Within DFT-LDA, a bismuth substitutional on selenium (site 1 of 2) in Cu2 Hg1 S1 Se3 Sn1 in No. 8 (1 in 12) is found to have a calculated E_LUMO − E_HOMO of 0.000 eV.